{"compound": "MgYAg6", "space_group": "C2/m", "system": "Ta substituting for Y, 1 in 4", "method": "r2SCAN+SOC", "remark": "doubtful: it includes the strain energy of another functional's geometry", "ΔE_sub [eV]": 2.61}
{"compound": "YMn2Ge2 (yttrium manganese germanide)", "space_group": "I4/mmm", "system": "neutral Y self-interstitial, 25 atoms/cell", "method": "PBEsol+DMFT", "largest local d moment surviving at long times in the paramagnet [μ_B]": 2.880, "maximum short-time (τ = 0) d-shell moment [μ_B]": 3.219}
{"compound": "Rh3Pt7 intermetallic", "space_group": "C2/m", "system": "(100) slab, 13.7-Å-thick slab", "method": "HSE", "vacuum work function [eV]": 4.85}
{"compound": "PtI3", "space_group": "C2/c", "method": "r²SCAN", "heat of formation [eV atom⁻¹]": -0.38, "measured": "Pt2I6 (phase not stated): formation enthalpy -168 kJ/mol, or -0.218 eV/atom"}
{"compound": "Ti2Co3Al intermetallic", "space_group": "Cmmm", "method": "PET-OMat-S (machine-learned potential)", "heat of formation [eV atom⁻¹]": -0.50}
{"compound": "In5As4Sb (100) surface", "space_group": "Imm2", "system": "4.4-Å-thick slab", "method": "r²SCAN", "E_surf [J m⁻²]": 0.44}
{"compound": "Ca3SeTe2", "space_group": "P-3m1", "method": "HSE", "atomic volume [Å³ per atom]": 30.3}
{"compound": "LuMn4Al8 intermetallic", "space_group": "C2/m", "method": "HSE", "density of states N(E) averaged over approximately E_F ± 0.4 eV [states/eV per atom]": 0.309}
{"compound": "Ba2AuSn3 intermetallic", "space_group": "Fmmm", "method": "HSE", "density of states N(E) averaged over approximately E_F ± 0.4 eV [states/eV per atom]": 0.272}
{"compound": "BaIn2Te4", "space_group": "P4/nbm", "method": "PET-OMat-S (machine-learned potential)", "heat of formation [eV atom⁻¹]": -0.79}
{"compound": "Cd4AsSe2I", "space_group": "I-42m", "system": "(100) surface, 15.6 Å film", "method": "HISS", "remark": "doubtful: it includes the strain energy of another functional's geometry", "E_surf [J m⁻²]": 0.40}
{"compound": "IrSb2 (iridium antimonide)", "space_group": "P21/c", "system": "(010) slab, 6.6-Å-thick slab", "method": "r²SCAN", "E_surf [J m⁻²]": 1.11}
{"compound": "Tb2Ba3O5Cl2", "space_group": "I4/mmm", "method": "optB86b-vdW+U", "largest local spin magnetic moment μ_spin [μ_B]": 5.876}
{"compound": "Sn8Ge3Si5", "space_group": "Pm", "method": "HSE", "density of states N(E) averaged over approximately E_F ± 0.4 eV [states/eV per atom]": 0.058}
{"compound": "Bi2SbTe", "space_group": "R-3m", "system": "(10-10) surface, 6.6 Å film", "method": "HSE", "theoretical band-gap energy [eV]": 0.00}
{"compound": "Pd2Ni2Zn3 intermetallic", "space_group": "R-3m", "system": "(10-11) slab, 3.5-Å-thick slab", "method": "TM", "vacuum work function [eV]": 4.36}
{"compound": "h-TiBaO3", "system": "As-for-O substitution (site 1 of 2), site fraction 1/18", "method": "r²SCAN", "remark": "doubtful: the moment doesn't fit the electron count, so bands are partly filled on this k-mesh", "net spin magnetisation per cell [μ_B]": 0.760, "largest local spin magnetic moment μ_spin [μ_B]": 0.363}
{"compound": "Ca4N2BrI", "space_group": "R-3m", "method": "rev-vdW-DF2", "hole effective mass (harmonic mean over directions) [m₀]": 0.586}
{"compound": "ThIrBi intermetallic", "space_group": "F-43m", "system": "(110) slab, 7.2-Å-thick slab", "method": "HISS", "remark": "doubtful: the k-points may have missed a band edge, or a crossing of bands", "ionization energy [eV]": 3.78}
{"compound": "fcc Cu", "method": "PBEsol+D3(BJ)", "density of states N(E) averaged over approximately E_F ± 0.4 eV [states/eV per atom]": 0.285}
{"compound": "ZnCdSnGeAs4", "space_group": "P1", "method": "r²SCAN", "atomic volume [Å³ per atom]": 25.3}
{"compound": "Sr3TaN3 (strontium tantalum nitride)", "space_group": "Cmcm", "method": "LAK", "remark": "doubtful", "m_e* [m₀]": 1.16}
{"compound": "WC-type ZrTe", "method": "optB88-vdW", "density of states N(E) averaged over approximately E_F ± 0.4 eV [states/eV per atom]": 0.315}
{"compound": "VMo3S4Te4", "space_group": "Imm2", "system": "neutral S vacancy (next to 3 Mo), 24-site supercell, all Δμ = 0 relative to the elemental phases", "method": "HSE", "remark": "doubtful: it includes the strain energy of another functional's geometry", "E_form [eV]": 3.69}
{"compound": "Na2PdCl6", "space_group": "R-3", "method": "r2SCAN+D3(BJ)", "remark": "doubtful", "hole effective mass (harmonic mean over directions) [m₀]": 1.479}
{"compound": "CdZrF6 (cadmium zirconium fluoride)", "space_group": "Fm-3m", "system": "(001) slab, 8.4-Å-thick slab", "method": "GAM", "remark": "doubtful: it includes the strain energy of another functional's geometry", "E_surf [J m⁻²]": 0.25}
{"compound": "W3TaS7Te", "space_group": "P3m1", "system": "neutral S vacancy (site 7 of 7), 36 atoms/cell", "method": "BEEF-vdW", "density of states N(E) averaged over approximately E_F ± 0.4 eV [states/eV per atom]": 0.165}
{"compound": "Y2FeNiGe4 (yttrium iron nickel germanide)", "space_group": "Amm2", "method": "r²SCAN", "unit-cell edge length a [Å]": 4.126, "lattice constant b [Å]": 4.145, "c-axis lattice parameter [Å]": 16.56, "density ρ [g/cm³]": 6.834, "average nearest-neighbour interatomic distance [Å]": 2.489, "closest atom–atom distance [Å]": 2.246}
{"compound": "BaN6 (barium nitride)", "space_group": "P21/m", "system": "(010) slab, 4.3-Å-thick slab", "method": "MS1", "CBM depth below vacuum [eV]": 1.71}
{"compound": "Sb4STe5", "space_group": "Cm", "system": "sheet, 3 layers", "method": "GGA-PBEsol", "remark": "doubtful", "CBM depth below vacuum [eV]": 4.32}
{"compound": "MnCoGe (manganese cobalt germanide)", "space_group": "P63/mmc", "system": "(10-10) slab, 13.9-Å-thick slab", "method": "GGA-PBEsol", "E_surf [J m⁻²]": 2.15}
{"compound": "Na2ThAs2 (sodium thorium arsenide)", "space_group": "P-3m1", "system": "(10-11) slab, 10.3-Å-thick slab", "method": "r2SCAN+SOC", "CBM depth below vacuum [eV]": 4.28}